Calculated properties

formula; symmetry; case; theory; E_vac − E_VBM (semilocal DFT) [eV]; semilocal EA [eV]; lab value
AuO2Sc(01-12) surface; R-3m; -; r2SCAN; 5.09; 2.80; -
molybdenum trioxide(0 1 0) surface; Ima2; -; r2SCAN+rVV10; 8.47; 6.14; MoO3 (Pnma): ionisation energy 9.5 eV, electron affinity 6.4 eV
HgInGaS4; I-4; (100) surface; r2SCAN+rVV10; 7.01; 5.24; -
AsO5Sb(1 1 0) surface; C2/c; atoms: as cut; r2SCAN+rVV10; 10.96; 8.03; -
BaCdI4(0 0 1) surface; P4/nbm; -; r2SCAN+rVV10; 6.39; 3.30; -
K4ZnP2; R-3m; (0001) surface; r2SCAN+rVV10; 2.56; 1.24; -
AsCdS3Tl(0 0 1) surface; C2/m; -; r2SCAN+rVV10; 4.53; 2.98; -
thorium silicate(1 0 0) surface; I4_1/amd; -; r2SCAN+rVV10; 7.54; 1.92; -